DFT results

crystal & symmetry & method & volume [Å³ per atom] \\
\hline
scandium rhodium oxide (Sc$_2$RhO$_5$) & No. 13 & r²SCAN & 11.6 \\
Mn-Pd compound MnPd$_5$ & No. 191 & r²SCAN & 16.9 \\